- La-substituted wurtzite GaN (16.7% cation-site substitution), (0001) thin film under 0% biaxial strain, one quasirandom Ga40La8N48 supercell, monodomain state: r²SCAN+rVV10 clamped-ion piezoelectric constant e33 -0.98 C/m², internal-strain part of the piezoelectric stress constant e33 1.89 C/m², clamped-ion elastic stiffness C33 371 GPa
- an adlayer of atomic H on Rh(211), 1.07 nm² cell: rev-vdW-DF2 (remark: lies above a mixture of thinner and denser layers in rev-vdW-DF2) work function at a coverage of 15.0 per nm² 5.66 eV, average Bader charge per adsorbate at a coverage of 15.0 nm⁻² -0.13 e
- amorphous indium zinc oxide with an atomic In:Zn ratio of 2:1, O atom (bonded to 2 In and 1 Zn at 1.99 to 2.15 Å), defect-free, melt-quenched sample 1: r2SCAN meta-GGA (remark: such values missed their lab check; a learned potential made the glass) nuclear quadrupole coupling constant C_Q of ¹⁷O 5.37 MHz, asymmetry parameter η of the electric field gradient tensor 0.13
- dissociation of adsorbed SiH into adsorbed H and Si on Mo(321): optB88-vdW//rev-vdW-DF2 (remark: the same calculation in rev-vdW-DF2 missed its lab check) activation barrier relative to the adsorbed reactant 0.03 eV
- (10-14) CoCl2, reaction Co(hfac)* + Cl* → Co vacancy + CoCl(hfac)(g) at a top Co atom (originally bonded to 5 Cl), 1.49 nm² slab cell: HSE06-D3(BJ)//r²SCAN+rVV10 (remark: not checked against measurements) desorption energy (E_des) of the etch product 2.19 eV
- low-density amorphous structure of InGaZnO4 at 5.53 grams per cubic centimetre, O atom (bonded to 1 In and 2 Ga; 3.67 Å from the defect) at interstitial H (charge -1; as a hydroxyl; nearest metals Ga at 2.4 Å, Ga at 2.5 Å, Zn at 2.5 Å, Zn at 2.7 Å and In at 2.9 Å): r2SCAN meta-GGA (remark: such values missed their lab check; a learned potential made the glass; metals trap two of the electrons, and in HSE06 such forms are almost never as stable as charge +1; includes a lasting rearrangement of the glass) nuclear quadrupole coupling constant C_Q of ¹⁷O 5.47 MHz, asymmetry parameter η of the electric field gradient tensor 0.20
- β-Si3N4(0001) with 6.0 OH and 6.0 NH per nm², C atom (in C3H9Si; bonded to 3 H and Si; one of 3 alike) of the adsorbed product of the step O-H* + SiMe3(NMe2) → O-SiMe3* + HNMe2, coverage 0.67 per nm²: PBEsol ΔSCF on r²SCAN+rVV10 geometries (remark: not checked against measurements; the surface is metastable, as it has a lower form; the product may have lower forms) shift in carbon 1s binding energy from its value for C bonded to 3 H and one Si in N,N-dimethyltrimethylsilylamine vapour -0.09 eV
- Ni2In3 [P-3m1, No. 164], after r2SCAN structural relaxation: DFT (PBEsol) specific Sharvin conductance, (0001) plane 0.440 ×10¹⁵ S/m², specific Sharvin conductance, (10-10) plane 0.564 ×10¹⁵ S/m², specific Sharvin conductance, (11-20) plane 0.551 ×10¹⁵ S/m², specific Sharvin conductance, (10-11) plane 0.538 ×10¹⁵ S/m²
- grain boundary diffusion of Ga along the Σ5 (210)[001] symmetric tilt grain boundary in fcc Al: RPBE (remark: the same calculation in r2SCAN missed its lab check; may depend on the cell's width) Em of the Ga interstitial/interstitialcy along [1-20] 0.60 eV
- Si–O bond-breaking step in the wet etching of SiO2 (modeled by the Si(OSiH3)2(OH)-OSiH3 cluster) by CH3COOH(aq), with 3 extra explicit water molecules and 1 M etchant, via an associative route: ωB97M-V/C-PCM//B3LYP-D4 (remark: this method missed its lab check) Gibbs energy change ΔG for forming the prereaction complex from the separated reactants at 25 °C 20.3 kJ/mol, relative free energy ΔG of the adduct IM1 at 25 °C (separated reactants taken as zero) 89.1 kJ/mol, Gibbs free energy of the second intermediate (adduct) relative to the separated reactants at 25 °C 75.8 kJ/mol, G(TS3, Si-O breaking) − ΣG(isolated reactants) at 25 °C 78.1 kJ/mol, relative free energy of the product complex (PC) at 25 °C, with the sum of the isolated reactants set to zero 59.7 kJ/mol
- antiparallel bilayer of Bi2Se3 on InSe in AbbA BaCbA stacking, stacking notation starts at the bottom, capitals mark anions, common in-plane lattice imposed on the layers: optB86b-vdW (remark: not checked against measurements) ΔV (top vacuum − bottom vacuum) 20.2 mV, rigid-layer shear mode frequency 10.3 1/cm, layer-breathing phonon frequency with the layers treated as rigid 22.1 1/cm
- Si0.5Ge0.5(100)-(2×1):Cl surface with one Cl bonded to each dimer atom, recoil ejection of GeCl from the surface, kick 25° from the outward normal at a random open azimuth to the group GeCl as a whole, which has 2 Ge-Ge and 1 Ge-Si bonds to the surface and whose Ge lies 2.05 Å below the highest atom, 1.22 nm² cell at 0 K: HSE06 on r²SCAN geometries (remark: not checked against measurements) E_removal (neutral GeCl to infinite separation, unrelaxed) 5.11 eV
- sinoite (disilicon dinitride oxide), As_i migration, path: the lowest for long-range travel along one line, charge -1: r2SCAN meta-GGA (remark: not checked against measurements) activation energy for migration 0.80 eV
- aqueous [Ti(C4H6NO4)(OH)3(H2O)] complex, distorted octahedral, singlet, ligand bound by 1 amine N and 1 carboxyl O, protonated at carboxyl O; ligand, in any protonation state: L-aspartate: B3LYP-D4/C-PCM with no outer waters O–H bond length of the H with the most positive partial charge 0.974 Å, ZPE correction 466.1 kJ/mol, coordination number of Ti 6
- Σ3 (111)[1-10] symmetric tilt CSL boundary in CsCl-type NiAl with Ni substituted by Co, areal solute density 1/0.57 nm⁻²: r2SCAN meta-GGA (remark: not checked against measurements) free-surface minus interface segregation energy per solute atom (Rice-Wang, negative = embrittling), with the most stable site on either fracture surface -0.06 eV, Δ(2γ_int), solute at its most stable site on either fracture surface -0.02 J m⁻², ΔE_seg,surf vs substitutional site in bulk NiAl, most stable site on either fracture surface, negative if bound -0.11 eV
- bare Ir(111), surface Ir atom (bonded to 9 Ir, and to Zn of the adsorbate; level with the adsorbate-free surface's top heavy atom; one of 3 alike) beside reacted ZnMe2 (split into CH3Zn (on Ir) and CH3 (on Ir)), coverage 0.98 per nm²: r²SCAN on r²SCAN+rVV10 geometries (remark: other products may be lower) ground-state QTAIM charge of Ir -0.15 e, Bader charge on Ir in the core-hole state, including the charge of the hole -0.30 e